First-principles data

We ran r²SCAN on tetragonal ErNi2P2 in I4/mmm, tetragonal and found that its plasma energy is 4.3 eV, its root mean square Fermi speed is 0.56 ×10⁶ m/s, its coupling weighted logarithmic mean phonon energy is 21 meV, its coupling weighted root mean square phonon energy is 27 meV, its lambda times mean square phonon energy is 200 meV² and its phonon energy below which half of lambda lies is 18 meV.
When K (potassium) in Im-3m is calculated with r²SCAN, the plasma energy is 4.2 eV, the root mean square Fermi speed is 0.84 ×10⁶ m/s, the states of both spins at Fermi level is 0.74 per eV per atom, the electron phonon coupling lambda is 0.11, the transport electron phonon coupling is 0.05 and the phonon energy below which half of the transport coupling lies is 8.5 meV. When it is measured, the plasma energy is 3.9 eV and the electron–phonon coupling constant is 0.13 (empirical, from tunnelling, Tc and specific heat).
We ran GGA-PBEsol on MnPtAl in P6<sub>3</sub>/mmc and found that its plasma energy (carriers by spin, majority) is 4.0 eV, its states at Fermi level (carriers by spin, majority) is 0.20 per eV per atom, its electron phonon coupling lambda (carriers by spin, majority) is 0.23, its transport electron phonon coupling (carriers by spin, majority) is 0.24, its plasma energy (carriers by spin, minority) is 3.7 eV and its states at Fermi level (carriers by spin, minority) is 0.37 per eV per atom.
When Y<sub>4</sub>PSe<sub>2</sub>S in P2/m is calculated with r²SCAN, the plasma energy is 4.0 eV, the root mean square Fermi speed is 0.64 ×10⁶ m/s, the coupling weighted logarithmic mean phonon energy is 17 meV, the coupling weighted root mean square phonon energy is 20 meV, the lambda times mean square phonon energy is 130 meV² and the phonon energy below which half of lambda lies is 16 meV.
We ran r²SCAN on Y4ZnS3 in I4/mmm and found that its plasma energy is 2.5 eV, its root mean square Fermi speed is 0.43 ×10⁶ m/s, its coupling weighted logarithmic mean phonon energy is 19 meV, its coupling weighted root mean square phonon energy is 22 meV, its lambda times mean square phonon energy is 90 meV² and its phonon energy below which half of lambda lies is 18 meV.
When Ni<sub>7</sub>Pt in Fm-3m is calculated with GGA-PBEsol, the plasma energy (carriers by spin, majority) is 4.2 eV, the states at Fermi level (carriers by spin, majority) is 0.17 per eV per atom, the electron phonon coupling lambda (carriers by spin, majority) is 0.066, the transport electron phonon coupling (carriers by spin, majority) is 0.067, the plasma energy (carriers by spin, minority) is 4.3 eV and the states at Fermi level (carriers by spin, minority) is 1.51 per eV per atom.
When Y2RuIrIn in Imm2 is calculated with r²SCAN, the plasma energy is 3.3 eV, the root mean square Fermi speed is 0.42 ×10⁶ m/s, the states of both spins at Fermi level is 0.52 per eV per atom, the electron phonon coupling lambda is 0.45, the transport electron phonon coupling is 0.42 and the phonon energy below which half of the transport coupling lies is 13 meV.
When ordered W<sub>0.5</sub>Mo<sub>0.5</sub> in Fd-3m is calculated with PBEsol with spin–orbit coupling, the plasma energy is 7.1 eV, the root mean square Fermi speed is 0.81 ×10⁶ m/s, the states of both spins at Fermi level is 0.45 per eV per atom, the electron phonon coupling lambda is 0.32, the transport electron phonon coupling is 0.32 and the phonon energy below which half of the transport coupling lies is 21 meV.
We ran r²SCAN on SrPd<sub>2</sub>Ge<sub>2</sub> in I4/mmm and found that its plasma energy is 5.5 eV, its root mean square Fermi speed is 0.65 ×10⁶ m/s, its states of both spins at Fermi level is 0.53 per eV per atom, its electron phonon coupling lambda is 0.76, its transport electron phonon coupling is 0.82 and its phonon energy below which half of the transport coupling lies is 7.8 meV.
When C15 ScFe<sub>2</sub> is calculated with GGA-PBEsol, the plasma energy (carriers by spin, majority) is 2.3 eV, the states at Fermi level (carriers by spin, majority) is 0.47 per eV per atom, the electron phonon coupling lambda (carriers by spin, majority) is 0.31, the transport electron phonon coupling (carriers by spin, majority) is 0.34, the plasma energy (carriers by spin, minority) is 2.9 eV and the states at Fermi level (carriers by spin, minority) is 0.28 per eV per atom.
We ran r²SCAN on HfVSi in P4/nmm and found that its plasma energy (a) is 4.3 eV and its plasma energy (c) is 2.8 eV.
We ran r²SCAN on Tm<sub>2</sub>NiSn<sub>6</sub> in Cmmm and found that its plasma energy is 4.7 eV, its root mean square Fermi speed is 0.81 ×10⁶ m/s, its states of both spins at Fermi level is 0.30 per eV per atom, its electron phonon coupling lambda is 0.31, its transport electron phonon coupling is 0.32 and its phonon energy below which half of the transport coupling lies is 13 meV.
When Mn<sub>2</sub>Au<sub>5</sub> in C2/m is calculated with GGA-PBEsol, the plasma energy (carriers by spin, each) is 2.9 eV, the states at Fermi level (carriers by spin, each) is 0.15 per eV per atom, the electron phonon coupling lambda (carriers by spin, each) is 0.16 and the transport electron phonon coupling (carriers by spin, each) is 0.16.
When CrZn<sub>8</sub> in I4/mmm is calculated with GGA-PBEsol, the plasma energy (carriers by spin, majority) is 4.8 eV, the states at Fermi level (carriers by spin, majority) is 0.15 per eV per atom, the electron phonon coupling lambda (carriers by spin, majority) is 0.38, the transport electron phonon coupling (carriers by spin, majority) is 0.41, the plasma energy (carriers by spin, minority) is 3.9 eV and the states at Fermi level (carriers by spin, minority) is 0.16 per eV per atom.
We ran r²SCAN on LaRu2Al2B in P4/mmm and found that its plasma energy is 3.1 eV, its root mean square Fermi speed is 0.43 ×10⁶ m/s, its coupling weighted logarithmic mean phonon energy is 21 meV, its coupling weighted root mean square phonon energy is 28 meV, its lambda times mean square phonon energy is 180 meV² and its phonon energy below which half of lambda lies is 20 meV.
When Zr<sub>2</sub>GeSiTe<sub>2</sub> in P-4m2 is calculated with r²SCAN, the plasma energy is 3.4 eV, the root mean square Fermi speed is 0.70 ×10⁶ m/s, the coupling weighted logarithmic mean phonon energy is 20 meV, the coupling weighted root mean square phonon energy is 25 meV, the lambda times mean square phonon energy is 120 meV² and the phonon energy below which half of lambda lies is 24 meV.
We ran r²SCAN on ZrGa in I4<sub>1</sub>/amd and found that its plasma energy (a) is 3.7 eV and its plasma energy (c) is 2.2 eV.
When YPt<sub>5</sub>Sb in P4/mmm is calculated with r²SCAN, the plasma energy is 2.8 eV, the root mean square Fermi speed is 0.65 ×10⁶ m/s, the coupling weighted logarithmic mean phonon energy is 9.8 meV, the coupling weighted root mean square phonon energy is 12 meV, the lambda times mean square phonon energy is 18 meV² and the phonon energy below which half of lambda lies is 11 meV.
When Nb6RuIn in Pm-3 is calculated with r²SCAN, the plasma energy is 3.5 eV, the root mean square Fermi speed is 0.33 ×10⁶ m/s, the states of both spins at Fermi level is 0.76 per eV per atom, the electron phonon coupling lambda is 0.63, the transport electron phonon coupling is 0.63 and the phonon energy below which half of the transport coupling lies is 17 meV.
When LaMgSi<sub>2</sub> in I4<sub>1</sub>/amd is calculated with r²SCAN, the plasma energy (a) is 3.5 eV and the plasma energy (c) is 2.1 eV.
We ran r²SCAN on InZr<sub>3</sub>N<sub>2</sub> in P6<sub>3</sub>/mmc and found that its plasma energy is 2.7 eV, its root mean square Fermi speed is 0.29 ×10⁶ m/s, its coupling weighted logarithmic mean phonon energy is 24 meV, its coupling weighted root mean square phonon energy is 32 meV, its lambda times mean square phonon energy is 730 meV² and its phonon energy below which half of lambda lies is 22 meV.
When SnNbS<sub>2</sub> in P6<sub>3</sub>/mmc is calculated with r²SCAN, the plasma energy is 4.3 eV, the root mean square Fermi speed is 0.75 ×10⁶ m/s, the coupling weighted logarithmic mean phonon energy is 11 meV, the coupling weighted root mean square phonon energy is 18 meV, the lambda times mean square phonon energy is 170 meV² and the phonon energy below which half of lambda lies is 10 meV.
When HoPdSn in Pnma is calculated with r²SCAN, the plasma energy is 3.9 eV, the root mean square Fermi speed is 0.55 ×10⁶ m/s, the states of both spins at Fermi level is 0.41 per eV per atom, the electron phonon coupling lambda is 0.45, the transport electron phonon coupling is 0.47 and the phonon energy below which half of the transport coupling lies is 9.3 meV.
We ran r²SCAN on Heusler ScPd2Al in Fm-3m and found that its plasma energy is 5.9 eV, its root mean square Fermi speed is 0.68 ×10⁶ m/s, its states of both spins at Fermi level is 0.47 per eV per atom, its electron phonon coupling lambda is 0.51, its transport electron phonon coupling is 0.66 and its phonon energy below which half of the transport coupling lies is 8.5 meV.
We ran r²SCAN on TiTa<sub>3</sub>C<sub>4</sub> in Pm-3m and found that its plasma energy is 7.3 eV, its root mean square Fermi speed is 0.87 ×10⁶ m/s, its states of both spins at Fermi level is 0.29 per eV per atom, its electron phonon coupling lambda is 0.64, its transport electron phonon coupling is 0.85 and its phonon energy below which half of the transport coupling lies is 18 meV.
We ran r²SCAN on LaMgZn<sub>2</sub>In in I-4m2 and found that its plasma energy is 4.5 eV, its root mean square Fermi speed is 0.62 ×10⁶ m/s, its coupling weighted logarithmic mean phonon energy is 12 meV, its coupling weighted root mean square phonon energy is 15 meV, its lambda times mean square phonon energy is 78 meV² and its phonon energy below which half of lambda lies is 12 meV.
When La<sub>2</sub>IrPt<sub>3</sub>Al<sub>4</sub> in P-4m2 is calculated with PBEsol with spin–orbit coupling, the plasma energy is 3.5 eV, the root mean square Fermi speed is 0.38 ×10⁶ m/s, the coupling weighted logarithmic mean phonon energy is 11 meV, the coupling weighted root mean square phonon energy is 17 meV, the lambda times mean square phonon energy is 150 meV² and the phonon energy below which half of lambda lies is 10 meV.
We ran r²SCAN on TaPt<sub>2</sub> in Cmcm and found that its plasma energy is 4.4 eV, its root mean square Fermi speed is 0.58 ×10⁶ m/s, its states of both spins at Fermi level is 0.35 per eV per atom, its electron phonon coupling lambda is 0.41, its transport electron phonon coupling is 0.38 and its phonon energy below which half of the transport coupling lies is 11 meV.
When Zr<sub>2</sub>Nb<sub>2</sub>Rh in I4/mmm is calculated with r²SCAN, the plasma energy (a) is 5.3 eV and the plasma energy (c) is 3.0 eV.
When LaRuGe in P4/nmm is calculated with r²SCAN, the plasma energy is 3.2 eV, the root mean square Fermi speed is 0.32 ×10⁶ m/s, the coupling weighted logarithmic mean phonon energy is 12 meV, the coupling weighted root mean square phonon energy is 15 meV, the lambda times mean square phonon energy is 130 meV² and the phonon energy below which half of lambda lies is 12 meV.
When ErPdAl in Pnma is calculated with r²SCAN, the plasma energy (a) is 3.9 eV, the plasma energy (b) is 4.2 eV and the plasma energy (c) is 3.0 eV.
When Sc<sub>2</sub>MgRh<sub>4</sub>Ga in P4/mmm is calculated with r²SCAN, the plasma energy is 4.4 eV, the root mean square Fermi speed is 0.61 ×10⁶ m/s, the states of both spins at Fermi level is 0.31 per eV per atom, the electron phonon coupling lambda is 0.13, the transport electron phonon coupling is 0.14 and the phonon energy below which half of the transport coupling lies is 18 meV.